DFT results

perovskite SrTiO₃ with 1 La and 1 Na both substituting for Sr per 8 formula units, minimum-energy configuration among those examined, symmetry C2, at zero applied stress | r2SCAN+rVV10 (remark: not checked against measurements) | average Sr bond length 2.723 Å | shortest Sr bond length 2.590 Å | effective coordination number of Sr 11.3 | maximum atomic displacement of Sr relative to its ideal position 0.04 Å | average Na bond length 2.741 Å | shortest Na bond length 2.551 Å
thermal ALD cycle MoCl₅ → purge → Si₃H₈ → purge for Mo₃Si on the Si-terminated (110) surface of Mo₃Si, doses: 10 Pa for 2 s then 100 Pa for 10 s, with 5 s purges | a mean-field microkinetic model on RPBE//rev-vdW-DF2 (worse than guessing on published processes) (remark: this model missed its lab check; some by-products' volatility is assumed; no growth of Mo3Si; that may be false, as this functional puts deposition too far uphill; the amount may depend on the film's assumed reach; not yet steady) | net areal density of Mo atoms added per cycle at 100 °C 0.00 atoms/nm² | net areal density of Si atoms added per cycle at 100 °C -0.0052 atoms/nm²